DFT results

Within r²SCAN, VAu3 [R-3m] is found to have a volume of 17.1 Å³/atom.
hexagonal Fr6O2IBr [P-6m2] was studied in r²SCAN+D3(BJ)-ATM, where its mean electronic relative permittivity equals 3.435 and its long-wavelength refractive index (mean over directions) equals 1.853.